Computed values

Q: What does r²SCAN+rVV10 give for trigonal PuZnCl6 (P-31m)?
A: The average Bader charge of Zn is 1.21 e, the average Bader charge of Pu is 2.24 e and the average Bader charge of Cl is -0.57 e.

Q: What does DFT (r2SCAN) give for rhombohedral AlZn (R-3m)?
A: The average Bader charge of Zn is -0.42 e and the average Bader charge of Al is 0.42 e.

Task: estimate the DFT (r2SCAN) result for orthorhombic PdTaB (Cmcm).
Answer: average Bader charge of Ta 1.56 e, average Bader charge of Pd -0.63 e and average Bader charge of B -0.93 e

Task: estimate the DFT (r2SCAN) result for monoclinic TaCaBO5 (C2/c).
Answer: average Bader charge of Ca 1.62 e, average Bader charge of Ta 3.05 e, average Bader charge of B 2.43 e and average Bader charge of O -1.42 e

Q: What does r²SCAN+U give for orthorhombic RuCr2MnO8 (Cmmm)?
A: The average Bader charge of Mn is 2.04 e, the average Bader charge of Cr is 2.03 e, the average Bader charge of Ru is 2.09 e and the average Bader charge of O is -1.02 e.

Q: What does DFT (r2SCAN) give for orthorhombic RuWV14 (Cmmm)?
A: The average Bader charge of V is 0.20 e, the average Bader charge of W is -1.16 e and the average Bader charge of Ru is -1.67 e.

Task: estimate the DFT (r2SCAN) result for orthorhombic Al2Sc5Te2 (Cmce).
Answer: average Bader charge of Sc 1.38 e, average Bader charge of Al -1.91 e and average Bader charge of Te -1.55 e

Q: What does DFT (r2SCAN) give for Zr3TiCu2 (P4mm)?
A: The average Bader charge of Zr is 0.63 e, the average Bader charge of Ti is 0.83 e and the average Bader charge of Cu is -1.25 e.

Task: estimate the DFT (r2SCAN) result for Ti5MoAl2 (I4/mmm).
Answer: average Bader charge of Ti 0.79 e, average Bader charge of Mo -2.10 e and average Bader charge of Al -0.93 e

Q: What does DFT (r2SCAN) give for K2LiAlH6 (R-3m)?
A: The average Bader charge of K is 0.80 e, the average Bader charge of Li is 0.88 e, the average Bader charge of Al is 2.34 e and the average Bader charge of H is -0.80 e.

Task: estimate the DFT (r2SCAN) result for monoclinic NbZnO3F (C2/m).
Answer: average Bader charge of Zn 1.46 e, average Bader charge of Nb 2.84 e, average Bader charge of O -1.17 e and average Bader charge of F -0.78 e

Q: What does DFT (r2SCAN) give for orthorhombic Zn5Au5Ba2 (Pmmm)?
A: The average Bader charge of Ba is 1.27 e, the average Bader charge of Au is -0.73 e and the average Bader charge of Zn is 0.23 e.